c-boron nitride, complex formed by substitutional beryllium on the boron site and substitutional beryllium on the boron site, charge -1, spin 1/2, about C2v symmetry, nucleus: B with 4 N at 1.49 to 1.58 Å, 1.49 Å from the atom with the most spin, mean of 2 alike by HSE06 hybrid DFT (remark: in a test radical the isotropic part was over 25% off the all-electron value) => isotropic ¹¹B hyperfine coupling a -16.4 MHz, axial ¹¹B hyperfine coupling b (A∥ = a + 2b) 1.74 MHz
alpha-gallium nitride, complex formed by substitutional beryllium on the gallium site and substitutional boron on the gallium site, charge 0, spin 1/2, about Cs symmetry, nucleus: B with 4 N at 1.60 to 1.67 Å, part of the defect, 1.6 Å from the atom with the most spin by DD-PBE0 on HSE06 geometries => isotropic ¹¹B hyperfine coupling a -20.8 MHz, axial ¹¹B hyperfine coupling b (A∥ = a + 2b) 2.61 MHz, quadrupole coupling eQVzz/h of ¹¹B 0.29 MHz, net spin on the atom (in its Voronoi cell) -0.011 electrons
wurtzite AlN (space group P63mc), B on Al's site next to Sc on Al's site, charge +1, spin 1/2, about Cs symmetry, nucleus: B with 3 N at 1.48 to 1.53 Å, part of the defect, 2.77 Å from the atom with the most spin by r²SCAN on HSE06 geometries (remark: in a test radical the isotropic part was over 25% off the all-electron value) => isotropic ¹¹B hyperfine coupling a 0.03 MHz, axial ¹¹B hyperfine coupling b (A∥ = a + 2b) 0.55 MHz